Simulation summary

DFT-HSE06 run on corundum (Al2O3), F_O-Y_Al, charge 0, spin 1/2, about C1 symmetry, nucleus: Al with 6 O at 1.85 to 1.98 Å, 5.41 Å from the atom with the most spin (remark: this charge is never the stable one) finished: quadrupole coupling constant C_Q(²⁷Al) = 2.36 MHz, EFG asymmetry parameter η = 0.79, net spin within the atom's Voronoi cell = 0.005 electrons, l = 0 projected spin population in the atom's PAW sphere = 0.002 electrons, p-orbital spin population in the atom's PAW sphere = 0.002 electrons, d-projected spin magnetization within the atom's PAW sphere = 0.001 electrons
PBEsol on HSE06 geometries run on 4H-SiC [#186], C_Si-Cl_C, 4H polytype, charge 0, spin 1/2, on the hexagonal site of C and the quasi-cubic site of Si, about Cs symmetry, nucleus: Si with 4 C at 1.88 to 1.91 Å and 1 Si at 2.65 Å, 2.65 Å from the atom with the most spin, mean of 2 alike finished: net spin within the atom's Voronoi cell = 0.052 electrons
ωB97M-V//ωB97X-D3(BJ) run on gas-phase ligand exchange Ti(N(CH3)2)4 + Al(CH3)2Cl → Ti(N(CH3)2)3Cl + Al(N(CH3)2)(CH3)2 finished: ratio of the Eckart tunneling-corrected to the uncorrected rate constant for the highest TS at 100 °C = 1, ratio of the Eckart tunneling-corrected to the uncorrected rate constant for the highest TS at 200 °C = 1, ratio of the Eckart tunneling-corrected to the uncorrected rate constant for the highest TS at 300 °C = 1, ratio of the Eckart tunneling-corrected to the uncorrected rate constant for the highest TS at 400 °C = 1
DFT-r2SCAN run on amorphous indium gallium zinc oxide with an atomic ratio of In:Ga:Zn = 3:1:2, Zn atom (bonded to 5 O; 3.44 Å from the defect) at an O vacancy (charge +2; the missing O was bonded to 3 In; nearest metals In at 2.5 Å, In at 2.6 Å, In at 3.0 Å, Zn at 3.2 Å and Zn at 3.4 Å) (remark: such values missed their lab check; a learned potential made the glass) finished: ⁶⁷Zn quadrupolar coupling constant C_Q = 8.8 MHz, EFG asymmetry parameter η = 0.16
HSE06 ΔSCF on r²SCAN geometries run on GaN, In_Ga-Sc_Ga, charge 0, atom: Sc with 4 N at 2.05 to 2.07 Å, part of the defect (remark: such values missed their lab check, which had only other elements) finished: Sc 2p core-level shift with respect to Sc_Ga in the 0 charge state = -0.06 eV
HSE06 ΔSCF run on a-Al2O3/a-InGaZn4O7 stack, O atom (bonded to 3 Al at 1.73 to 1.89 Å; 3.0 Å from the defect's centre; 3.8 Å into the amorphous Al2O3 from the interface) at an O vacancy with 2 N in place of 2 O beside it (charge +3; spin moment 1 μB; 0.8 Å into the amorphous Al2O3 from the interface) in a stack (remark: atoms' shifts narrowly missed their lab check; one small model of the interface; the mean of any spin-split line; includes a wider rearrangement of the stack; atoms move off their sites) finished: ΔE_B(O 1s) referenced to the average line position inside the a-Al2O3 layer without the defect = 0.58 eV
DFT-r2SCAN run on V_O + N near the interface of a-HfO2 on a-In2O3, a-HfO2 side of interface 1, d = 2.0 Å (remark: one site in one model; the passivant doesn't stay bonded at the defect; the defect moves or rebonds away from this site; includes a wider rearrangement of the stack; the same calculation in HSE06 missed its lab check) finished: defect level (+5/+4) above E_V of a-In2O3 = 0.36 eV
r²SCAN ΔSCF on HSE06 geometries run on SiO2/4H-SiC (polar faces), O atom (bonded to 1 Si at 1.61 Å and 1 As at 1.83 Å with an angle of 114°; bonded to the added As; 3.0 Å into the amorphous SiO2 from the interface at the Si face (0001) of 4H-SiC) at a Si dangling bond (backed by three O) with As in place of the Si (charge 0; 4.7 Å into the amorphous SiO2 from the interface at the Si face (0001) of 4H-SiC) in a stack (remark: atoms' shifts narrowly missed their lab check; one small model of the interface) finished: ΔE_B(O 1s) referenced to the average line position inside the a-SiO2 layer without the defect = -0.77 eV